First-principles data

Rh3Tl4 in R-3m, No. 166 was studied in GGA-PBEsol, where its formation energy equals 0.08 eV/atom.